DFT results

At the r2SCAN level, the (310) surface plane of Ca3RuO (calcium ruthenium oxide) (space group Pm-3m) shows a surface energy σ of 0.90 J/m².